First-principles data

Si(100)-(2×1), with one H on each dimer atom, band of the umbrella of CH3 bonded to N (3 modes per cell) at the reacting site after the step Si-H* + Hf(NEtMe)4 → Si-Hf(NEtMe)3* + HNEtMe, 1.2 nm² cell
functional: r²SCAN+rVV10
remark: the product may have lower forms
harmonic wavenumber of the band's lowest mode: 1433 cm-1
harmonic wavenumber of the band's highest mode: 1444 cm-1